Computed values

With HISS, we obtain for the (001) surface of Co2SnGe [P21/c] (10.7 Å film) a magnetization M of 0.7 μ_B/atom.

With r2SCAN, we obtain for I_{Se} (site 2 of 2) in Pb6 S1 Se2 Te3 [P3m1] (site fraction 1/8) (remark: doubtful) a substitution energy E_sub of 0.5 eV.

With N12, we obtain for Re_{Cu} in chalcopyrite CuBS2 (site fraction 1/8) (remark: doubtful: it includes the strain energy of another functional's geometry) a substitution energy E_sub of 4.3 eV.

Calculations on Re_{W} (site 2 of 2) in Mo4 Ta1 W3 [Pmmm] (site fraction 1/12) with r2SCAN yield an electronic DOS in a window of about ±0.4 eV centered on the Fermi energy of 0.449 states/eV per atom.

Calculations on O3 Sb1 Sr1 [C2/m] with PBEsol+D3 (remark: doubtful: it includes the strain energy of another functional's geometry) yield a ΔHf of -2.2 eV/atom.

With rMS-RPBEl, we obtain for neutral O_{i} in tungsten diboride [R-3m] (B-rich environment, 36 atoms per supercell) (remark: doubtful: it includes the strain energy of another functional's geometry) a defect formation enthalpy ΔHf of 2.0 eV.

With r2SCAN, we obtain for Hf1 Mo1 O5 [Pm] a density of 6.528 g/cm³, an average nearest-neighbor distance of 1.868 Å, a lattice parameter a of 6.474 Å, a unit-cell parameter b of 3.738 Å, a c-axis lattice parameter of 7.452 Å and a β (conventional cell) of 90.17 degrees.

With HSE06, we obtain for SrMoO4 [C2/c] a lattice parameter a of 5.428 Å and a c-axis lattice parameter of 12.06 Å.

With PBEsol, we obtain for PtCu5 [P2/m] a mean atomic volume of 12 Å³/atom.

Calculations on Fe6 V7 [R-3m] with PBEsol yield a ΔHf of -0.2 eV/atom.

With HISS, we obtain for Au5 Co3 Cu1 In6 [Cm] (small pair separation) an electronic DOS in a window of about ±0.4 eV centered on the Fermi energy of 0.213 states/eV per atom, a spin polarisation near the Fermi level of -13.15 % and a largest atomic spin magnetic moment of 1.988 μ_B.

With PET-OMat-S (machine-learned potential), we obtain for Ce1 Cu1 La1 Mg4 Pt1 [Amm2] an incompressibility of 53 GPa.

With HISS, we obtain for Mn_{Cr} (site 1 of 4) in Cr3 K1 S5 [C2/m] (site fraction 1/12) (remark: not the ground state) a calculated largest gap near EF of 1.408 eV, a calculated electronic gap between occupied and empty levels of 1.408 eV, a total magnetic moment per cell of 37 μ_B and a largest atomic spin magnetic moment of 4.079 μ_B.

With r2SCAN+D4, we obtain for Zn substituting for B (site 2 of 5) in Al2B5N7 [R3m] (20% Zn) (remark: doubtful: the moment doesn't fit the electron count, so bands are partly filled on this k-mesh) a total magnetic moment per cell of 0.719 μ_B and a largest atomic spin magnetic moment of 0.452 μ_B.

Calculations on Cs2 S4 Zn3 [Ibam] with DD-r2SCANH yield a calculated largest gap near EF of 4.959 eV and a calculated electronic gap between occupied and empty levels of 4.959 eV.

Calculations on a 2D form of Sb2 Si1 Te4 [R-3m] (2-layer) with LDA yield a harmonic average of the effective mass of holes over crystal directions of 0.344 m₀.